Calculated properties

formula, symmetry, case, experiment, functional, result
monoclinic Hf₂TiTaO₈, "P2/m, #10", -, -, GGA-PBE, net magnetization 0.03 μB per atom
trigonal PbSi₂C₃, "P3m1, #156", at a pressure of 3 GPa, -, GGA-PBEsol, wavenumber of the lowest-lying optical phonon at the Brillouin zone centre (negative if imaginary) 102.4 cm-1
CrO2, Pnma, spins ferromagnetic, "CrO2 (tetragonal, P42/mnm): density = 4.89 g/cm³ (298 K)", GGA-PBEsol, a-axis length 9.066 Å; b 2.878 Å; c 4.706 Å; theoretical density 4.543 g/cm^3; mean NN distance 1.861 Å
rhombohedral CrFeO₃, "R3c, #161", -, -, GGA-PBE, average volume per atom 9.9 Å³ per atom